Simulation summary

At the r2SCAN+rVV10 level, ZnPdO3 (space group C2/m) shows a theoretical density of 6.60 g cm⁻³, an energy relative to the most stable decomposition products of 71 meV atom⁻¹ and a cohesive energy per atom of 3.88 eV per atom.
According to r2SCAN, Mo3C2H (space group Immm) has a theoretical density of 8.79 g cm⁻³, a cohesive energy per atom of 5.77 eV per atom and a density of states at the Fermi energy of 0.429 per eV per atom.
At the r2SCAN level, BaPd2Al2 (space group I4/mmm, No. 139) shows a theoretical density of 5.92 g cm⁻³, an energy relative to the most stable decomposition products of 85 meV atom⁻¹, a cohesive energy per atom of 4.16 eV per atom and a density of states at the Fermi energy of 0.56 per eV per atom.
According to r2SCAN, Li2Ca5MgSc4O11 (space group R3m, No. 160) has a theoretical density of 3.36 g cm⁻³, an energy relative to the most stable decomposition products of 137 meV atom⁻¹, a cohesive energy per atom of 5.69 eV per atom and a density of states at the Fermi energy of 0.26 per eV per atom.
At the r2SCAN level, Cs9AuO (space group Cmmm, No. 65) shows a theoretical density of 2.58 g cm⁻³, an energy relative to the most stable decomposition products of 55 meV atom⁻¹, a cohesive energy per atom of 1.47 eV per atom and a density of states at the Fermi energy of 0.73 per eV per atom.
At the PBEsol level, TiIr2Be (space group Fm-3m, No. 225) shows a theoretical density of 14.32 g cm⁻³, an energy relative to the most stable decomposition products of -26 meV atom⁻¹ and a density of states at the Fermi energy of 0.03 per eV per atom.
According to r2SCAN, CsBa5Ta4Nb2O18 (space group Pmmm, No. 47) has a theoretical density of 8.11 g cm⁻³, an energy relative to the most stable decomposition products of 43 meV atom⁻¹, a cohesive energy per atom of 6.64 eV per atom and a density of states at the Fermi energy of 0.22 per eV per atom.
At the r2SCAN level, Pt5InBi (space group P4/mmm, No. 123) shows a theoretical density of 16.94 g cm⁻³, an energy relative to the most stable decomposition products of 56 meV atom⁻¹, a cohesive energy per atom of 5.00 eV per atom and a density of states at the Fermi energy of 0.32 per eV per atom.
According to r2SCAN+D3, RhPt2 (space group P-3m1, No. 164) has a theoretical density of 18.57 g cm⁻³, an energy relative to the most stable decomposition products of 17 meV atom⁻¹ and a density of states at the Fermi energy of 1.25 per eV per atom.
At the r2SCAN level, CaLaAlSiO6 (space group F-43m, No. 216) shows a theoretical density of 5.44 g cm⁻³, an energy relative to the most stable decomposition products of 93 meV atom⁻¹ and a cohesive energy per atom of 6.50 eV per atom.
According to r2SCAN, Ca3Hg3Sb4 (space group I-43d, No. 220) has a theoretical density of 7.29 g cm⁻³, an energy relative to the most stable decomposition products of 58 meV atom⁻¹ and a cohesive energy per atom of 2.39 eV per atom.
According to r2SCAN, Ru2ZrGe (space group Fm-3m, No. 225) has a theoretical density of 9.98 g cm⁻³, an energy relative to the most stable decomposition products of -21 meV atom⁻¹ and a cohesive energy per atom of 6.20 eV per atom.